Simulation summary

When orthorhombic Pb<sub>2</sub>HfSnO<sub>6</sub> in Pmm2, No. 25 (+1.6% uniaxial strain along [100]) is calculated with PBEsol, the V/N is 14.0 A^3/atom.
When monoclinic ZrTi<sub>2</sub>FeNi<sub>2</sub> in P2<sub>1</sub>/m, No. 11 (+1% biaxial strain in the (001) plane) is calculated with PET-OMAD-S (machine-learned potential), the V/N is 14.1 A^3/atom.
When cubic InAlO<sub>3</sub> in Pm-3m, No. 221 is calculated with PBEsol, the V/N is 10.0 A^3/atom.
We ran SevenNet-l3i5 (machine-learned potential) on rhombohedral Al<sub>3</sub>InO<sub>6</sub> in R3, No. 146 and found that its V/N is 9.7 A^3/atom.
We ran SevenNet-l3i5 (machine-learned potential) on tetragonal YbSnWO<sub>6</sub> in P4mm, No. 99 and found that its V/N is 13.8 A^3/atom.
We ran PET-OMat-S (machine-learned potential) on orthorhombic WMoO<sub>6</sub> in Pmm2, No. 25 (+2% biaxial strain in the (010) plane) and found that its V/N is 14.8 A^3/atom.
When HfTi2W3N6 in P3m1 is calculated with LDA, the V/N is 9.9 A^3/atom.
We ran MACE-MPA-0 (machine-learned potential) on rhombohedral Sc<sub>3</sub>GaO<sub>6</sub> in R3, No. 146 and found that its V/N is 11.5 A^3/atom.